formula & space group & functional & remark & result \\
\hline
Y$_{3}$Cu$_{2}$CmO$_{8}$ & P4mm, No. 99 & DFT-HSE06 & - & calculated VBM–CBM gap 2.07 eV \\
Ni5SnSi & P4/mmm & DFT-r2SCAN & - & plasma energy ħω_p 2.84 eV; RMS Fermi velocity 4.70 ×10⁵ m/s; figure of merit ρ$_{0λ}$ 29.9 ×10⁻¹⁶ Ω m²; plasma frequency along the direction where it is lowest 2.68 eV; plasma frequency along the direction where it is highest 3.15 eV; resistivity–mean free path product along the best axis 24.2 ×10⁻¹⁶ Ω m² \\
CaFePN & P4/nmm, No. 129 & DFT-r2SCAN & - & modulus of rigidity 81.6 GPa; elastic modulus 204 GPa; Poisson's coefficient ν 0.25; theoretical density 4.35 g/cm³; incompressibility K 136 GPa; universal elastic anisotropy (A$_{U}$) 0.11 \\
VRhPt & Cmcm & DFT-r2SCAN & - & average Bader volume of V 9.2 Å^3; average Bader volume of Rh 14.8 Å^3; average Bader volume of Pt 17.6 Å^3 \\
Y$_{5}$Ag$_{4}$Ga & P4/mmm, No. 123 & DFT-r2SCAN & - & elastic constant C$_{11}$ 105 GPa; elastic constant C$_{12}$ 54.4 GPa; elastic constant C$_{13}$ 55.8 GPa; elastic constant C$_{33}$ 107 GPa; elastic constant C$_{44}$ 37.0 GPa; elastic constant C$_{66}$ 37.6 GPa \\
Cd$_{2}$SbP$_{2}$I & C2/c, No. 15 & r2SCAN+rVV10 & - & electron effective mass at 17° from [10$\bar{1}$] 1.0 mₑ; electron effective mass perpendicular to that direction 0.29 mₑ \\
Sr$_{3}$LaMn$_{4}$O$_{10}$ & Pm, No. 6 & r2SCAN+U & - & elastic constant C$_{11}$ 178 GPa; elastic constant C$_{12}$ 72.9 GPa; elastic constant C$_{13}$ 71.4 GPa; elastic constant C$_{22}$ 257 GPa; elastic constant C$_{23}$ 78.7 GPa; elastic constant C$_{33}$ 181 GPa \\
WCo$_{2}$Ni$_{6}$ & C2/m, No. 12 & DFT-r2SCAN & - & plasma energy ħω_p 3.24 eV; RMS Fermi velocity 2.17 ×10⁵ m/s; figure of merit ρ$_{0λ}$ 11.3 ×10⁻¹⁶ Ω m²; plasma frequency along the direction where it is lowest 2.91 eV; plasma frequency along the direction where it is highest 3.42 eV; resistivity–mean free path product along the best axis 10.3 ×10⁻¹⁶ Ω m² \\
CaAg5In7 & Imm2 & DFT-r2SCAN & - & E$_{form}$ -0.17 eV per atom \\
Ba$_{3}$MnN$_{3}$ & P6$_{3}$/m, No. 176 & DFT-r2SCAN & - & plasma energy ħω_p 1.57 eV; RMS Fermi velocity 2.60 ×10⁵ m/s; figure of merit ρ$_{0λ}$ 52.2 ×10⁻¹⁶ Ω m²; plasma frequency along the direction where it is lowest 0.41 eV; plasma frequency along the direction where it is highest 2.66 eV; resistivity–mean free path product along the best axis 18.4 ×10⁻¹⁶ Ω m² \\
BaCu$_{4}$VO(PO$_{4}$)$_{4}$ & P42$_{1}$2, No. 90 & r2SCAN+U & - & ratio of bulk modulus to shear modulus 2.00; v$_{l}$ 5.51 km s⁻¹; transverse sound velocity 3.02 km s⁻¹; average speed of sound 3.36 km s⁻¹; Debye temp. 435 K; minimum lattice thermal conductivity 1.2 W m⁻¹ K⁻¹ \\
CaOs2O6 & P-31m & DFT-r2SCAN & - & largest sphere-integrated spin magnetic moment 1.21 μ_B \\
MnPt$_{4}$Zn$_{5}$ & Pmma, No. 51 & DFT-r2SCAN & elastically unstable & elastic constant C$_{11}$ 266 GPa; elastic constant C$_{12}$ 114 GPa; elastic constant C$_{13}$ 98.1 GPa; elastic constant C$_{22}$ 255 GPa; elastic constant C$_{23}$ 154 GPa; elastic constant C$_{33}$ 218 GPa \\
Cs3InCl4 & Cmcm & r2SCAN + spin-orbit coupling & - & spin-splitting energy ΔE (VB) 0.00 meV; spin-splitting parameter α of the valence band 0.00 eV Å; conduction-band spin splitting 0.00 meV; CB spin-splitting coefficient α 0.00 eV Å \\
NiRu4Al5 & P4/mmm & DFT-r2SCAN & - & plasma energy ħω_p 5.91 eV; RMS Fermi velocity 5.14 ×10⁵ m/s; figure of merit ρ$_{0λ}$ 8.50 ×10⁻¹⁶ Ω m²; plasma frequency along the direction where it is lowest 4.68 eV; plasma frequency along the direction where it is highest 6.43 eV; resistivity–mean free path product along the best axis 6.91 ×10⁻¹⁶ Ω m² \\
Ra2Am(BO3)2 & C2/m & DFT-r2SCAN & - & main component V$_{zz}$ of the EFG tensor at Ra 28.2 ×10²¹ V/m²; asymmetry parameter of the electric field gradient at Ra 0.13; main component V$_{zz}$ of the EFG tensor at B 2.58 ×10²¹ V/m²; asymmetry parameter of the electric field gradient at B 0.04; absolute value of eQV_zz/h at the boron nucleus 2.53 MHz; frequency of the uppermost B NQR line 1.27 MHz \\
CrB-type MnB & - & DFT-r2SCAN & - & worst-axis ρ$_{0λ}$ 20.2 ×10⁻¹⁶ Ω m²; spin polarization of the current 25 % \\
PuNiMgO6 & C2/c & r2SCAN+U & - & E$_{form}$ -1.99 eV per atom \\
Sr$_{3}$In$_{2}$GeSi & Imm2, No. 44 & DFT-r2SCAN & - & visible light transmittance of a 10 nm film 27 %; hyperbolic bandwidth 0.31 eV; average interband dielectric loss factor ε″ over the 800–2500 nm band 9.8 \\
Pd$_{3}$PtBi$_{2}$ & Immm, No. 71 & DFT-r2SCAN & - & atomic volume 19.2 Å^3/atom \\
Nb$_{5}$MoSb$_{2}$ & P$\bar{4}$m2, No. 115 & DFT-r2SCAN & - & reflectivity for light of wavelength 450 nm 56 %; reflectivity for light of wavelength 550 nm 60 %; reflectivity for light of wavelength 633 nm 59 %; reflectivity for light of wavelength 650 nm 59 % \\
CrRh$_{2}$Al$_{8}$ & Immm, No. 71 & DFT-r2SCAN & - & DOS(E$_{F}$) 0.17 per eV per atom \\
MgRhGa & I4mm & DFT-r2SCAN & - & ⟨q$_{Bader}$⟩(Mg) 1.59 e; ⟨q$_{Bader}$⟩(Rh) -1.43 e; ⟨q$_{Bader}$⟩(Ga) -0.16 e \\
Mg$_{4}$PdAg$_{5}$ & C2/m, No. 12 & DFT-r2SCAN & - & ⟨q$_{Bader}$⟩(Mg) 1.56 e; ⟨q$_{Bader}$⟩(Pd) -1.49 e; ⟨q$_{Bader}$⟩(Ag) -0.95 e \\
ZrGeMoO$_{6}$ & P4$_{2}$nm, No. 102 & r2SCAN+U & - & main component V$_{zz}$ of the EFG tensor at Zr 6.84 ×10²¹ V/m²; asymmetry parameter of the electric field gradient at Zr 0.20; absolute value of eQV_zz/h at the zirconium nucleus 29.1 MHz; frequency of the uppermost Zr NQR line 8.67 MHz; main component V$_{zz}$ of the EFG tensor at Ge 1.75 ×10²¹ V/m²; asymmetry parameter of the electric field gradient at Ge 0.23 \\
C$_{8}$H$_{6}$AgNO$_{2}$ & P2$_{1}$/c, No. 14 & r2SCAN+rVV10 & - & calculated VBM–CBM gap 2.28 eV \\
Hf$_{3}$V$_{2}$Al$_{6}$ & Pmmn, No. 59 & DFT-r2SCAN & - & shortest V–Al bond length 2.58 Å; nearest-neighbour spacing d(Al–Al) 2.60 Å; shortest Hf–Al bond length 2.79 Å \\
Mg$_{3}$Zr$_{2}$Cu$_{4}$ & P$\bar{3}$m1, No. 164 & DFT-r2SCAN & metallic, and in good metals electrons carry most of the heat & ratio of bulk modulus to shear modulus 1.97; v$_{l}$ 5.29 km s⁻¹; transverse sound velocity 2.91 km s⁻¹; average speed of sound 3.24 km s⁻¹; Debye temp. 378 K; minimum lattice thermal conductivity 0.95 W m⁻¹ K⁻¹ \\
Zr$_{3}$Pd$_{4}$Ge$_{2}$Si$_{2}$ & Immm, No. 71 & DFT-r2SCAN & - & unscreened free-carrier plasma energy ħω_p 1.66 eV; minimum unscreened plasma energy over polarizations 1.04 eV; lowest plasmon energy 17.79 eV; fraction of incident sunlight absorbed by an opaque specimen 48 %; visible light transmittance of a 10 nm film 23 %; hyperbolic bandwidth 0.00 eV \\
Ta$_{3}$WMn$_{2}$ & P4/mmm, No. 123 & DFT-r2SCAN & - & DOS(E$_{F}$) 0.67 per eV per atom \\
Na2Co(NO3)4 & P21/c & r2SCAN+U & - & energy above hull (E$_{hull}$) 0.0 meV atom⁻¹; theoretical density 2.43 g/cm³ \\
La4UN5 & I4 & DFT-r2SCAN & - & magnitude of the U spin magnetic moment with spin-orbit coupling 0.73 μ_B \\